DFT results

Calculations on Ga1 La2 Rh3 Si4 [P-4m2, #115] with r2SCAN yield a hyperbolic window width of 0.00 eV and a mean ε2 over 800–2500 nm (interband only, no Drude term) of 33.
With r2SCAN, we obtain for Ca3ZnSc3S8 [R-3m] a hyperbolic window width of 0.00 eV and a mean ε2 over 800–2500 nm (interband only, no Drude term) of 0.40.
With r2SCAN, we obtain for Rh5 W1 Zr6 [Immm, #71] a hyperbolic window width of 0.00 eV and a mean ε2 over 800–2500 nm (interband only, no Drude term) of 39.
With r2SCAN, we obtain for Sr3Ru2Ge7 [Cmmm] a hyperbolic window width of 0.00 eV and a mean ε2 over 800–2500 nm (interband only, no Drude term) of 37.
With r2SCAN, we obtain for Al9 Ca1 Ni1 [P63/mmc, #194] a hyperbolic window width of 0.00 eV and a mean ε2 over 800–2500 nm (interband only, no Drude term) of 64.
Calculations on Ag1 Cu4 Ge3 La2 [P-4m2, #115] with r2SCAN yield a hyperbolic window width of 0.00 eV and a mean ε2 over 800–2500 nm (interband only, no Drude term) of 32.
With r2SCAN, we obtain for Ba2 Ca1 Pd4 Sn3 [P-4m2, #115] a hyperbolic window width of 0.00 eV and a mean ε2 over 800–2500 nm (interband only, no Drude term) of 31.
With r2SCAN, we obtain for MgNi2As [Cmcm] a hyperbolic window width of 0.00 eV and a mean ε2 over 800–2500 nm (interband only, no Drude term) of 26.
Calculations on In2 Pt8 Sb1 [P4/mmm, #123] with r2SCAN yield a hyperbolic window width of 0.00 eV and a mean ε2 over 800–2500 nm (interband only, no Drude term) of 41.
With r2SCAN, we obtain for Cu5 Ru1 Y6 [Cmmm, #65] a hyperbolic window width of 0.00 eV and a mean ε2 over 800–2500 nm (interband only, no Drude term) of 25.
With r2SCAN, we obtain for H4 Hg3 Sn1 [P-1, #2] a hyperbolic window width of 0.00 eV and a mean ε2 over 800–2500 nm (interband only, no Drude term) of 28.
With r2SCAN, we obtain for Au1 Zn1 Zr1 [P-6m2, #187] a hyperbolic window width of 0.00 eV and a mean ε2 over 800–2500 nm (interband only, no Drude term) of 33.
Calculations on Al3 In1 Pt2 Sc2 [Cm, #8] with r2SCAN yield a hyperbolic window width of 0.00 eV and a mean ε2 over 800–2500 nm (interband only, no Drude term) of 30.
With r2SCAN, we obtain for Ba3 Pt4 Zn7 [C2/m, #12] a hyperbolic window width of 0.00 eV and a mean ε2 over 800–2500 nm (interband only, no Drude term) of 35.
Calculations on Ga1 In1 Ir1 [P-62m, #189] with r2SCAN yield a hyperbolic window width of 0.00 eV and a mean ε2 over 800–2500 nm (interband only, no Drude term) of 47.
Calculations on Ni3 Rh3 V2 [Pmmm, #47] with r2SCAN yield a hyperbolic window width of 0.00 eV and a mean ε2 over 800–2500 nm (interband only, no Drude term) of 64.